[Meep, on r²SCAN] monoclinic CoRuSe4 (P2_1/c): ER of the wire-grid polarizer (WGP) at 193 nm = 18.6 dB, wire-grid transmittance T at λ = 193 nm = 27 %
[Meep, on r²SCAN with the gap of HSE06] monoclinic RbAgHfTe3 (P2_1/m): ER of the wire-grid polarizer (WGP) at 193 nm = 24.4 dB, wire-grid transmittance T at λ = 193 nm = 28 %
[Meep, on r²SCAN with the gap of HSE06] TlScS2 (P63/mmc): ER of the wire-grid polarizer (WGP) at 193 nm = 22.3 dB, wire-grid transmittance T at λ = 193 nm = 32 %
[Meep, on r²SCAN] tetragonal MgFeAl5 (P4/mmm): ER of the wire-grid polarizer (WGP) at 193 nm = 7.5 dB, wire-grid transmittance T at λ = 193 nm = 28 %
[Meep, on r²SCAN] tetragonal Fe2Co2Al7 (I4/mmm): ER of the wire-grid polarizer (WGP) at 193 nm = 20.6 dB, wire-grid transmittance T at λ = 193 nm = 38 %
[Meep, on r²SCAN+U with the gap of HSE06] triclinic Ni3Fe2(HPO3)4(SeO3)2·2H2O (P-1), gap: HSE06, wavelength: 193, period: 100, width: 30, height: 150: ER of the wire-grid polarizer (WGP) at 193 nm = 9.2 dB, wire-grid transmittance T at λ = 193 nm = 57 %
[Meep, on r²SCAN with the gap of HSE06] monoclinic SrIrO4 (C2/c): ER of the wire-grid polarizer (WGP) at 193 nm = 14.6 dB, wire-grid transmittance T at λ = 193 nm = 45 %
[Meep, on r²SCAN+U with the gap of HSE06] cubic Cu6ScO8 (Fm-3m): ER of the wire-grid polarizer (WGP) at 193 nm = 13.3 dB, wire-grid transmittance T at λ = 193 nm = 44 %
[Meep, on r²SCAN] MgPd7Au4 (P4/mmm): ER of the wire-grid polarizer (WGP) at 193 nm = 12.0 dB, wire-grid transmittance T at λ = 193 nm = 24 %
[Meep, on r²SCAN] cubic perovskite SrNiO3: ER of the wire-grid polarizer (WGP) at 193 nm = 2.3 dB, wire-grid transmittance T at λ = 193 nm = 47 %
[Meep, on r²SCAN] HoCd3Pb (Imma): ER of the wire-grid polarizer (WGP) at 193 nm = 5.0 dB, wire-grid transmittance T at λ = 193 nm = 25 %
[Meep, on r²SCAN with the gap of G0W0 from r²SCAN] monoclinic BaGeS3 (P2_1/c), gap: G0W0, wavelength: 193, period: 100, width: 30, height: 150: ER of the wire-grid polarizer (WGP) at 193 nm = 32.8 dB, wire-grid transmittance T at λ = 193 nm = 16 %
[Meep, on r²SCAN] half-Heusler MgCuSn: ER of the wire-grid polarizer (WGP) at 193 nm = 6.7 dB, wire-grid transmittance T at λ = 193 nm = 25 %
[Meep, on r²SCAN+U with the gap of VASP's G0W0 from r²SCAN] monoclinic CuMnO2 (C2/m), gap: G0W0, wavelength: 193, period: 100, width: 30, height: 150: ER of the wire-grid polarizer (WGP) at 193 nm = 21.8 dB, wire-grid transmittance T at λ = 193 nm = 27 %
[Meep, on r²SCAN with the gap of HSE06] orthorhombic Mg3Zr2O7 (Cmcm): ER of the wire-grid polarizer (WGP) at 193 nm = 14.1 dB, wire-grid transmittance T at λ = 193 nm = 35 %
[Meep, on r²SCAN] Sc6FeCu5 (Immm), gap: HSE06, wavelength: 193, period: 100, width: 30, height: 150: ER of the wire-grid polarizer (WGP) at 193 nm = 19.1 dB, wire-grid transmittance T at λ = 193 nm = 30 %